Q: What does DFT (PBEsol) give for HfSn2ZrS8 (space group C2/m)?
A: The mean atomic volume is 23 Å³ per atom.

Task: estimate the DFT (PBEsol) result for NiCuAl2 (space group P4/mmm) (remark: without LO-TO splitting).
Answer: highest Γ-point phonon frequency 354 cm⁻¹

Task: estimate the DFT (LDA) result for Pt2Sn3 (space group P63/mmc).
Answer: theoretical bandgap energy 0.0 eV

Q: What does r2SCAN-L give for CsRb2TcO4 (space group I-4)?
A: The theoretical bandgap energy is 1.2 eV.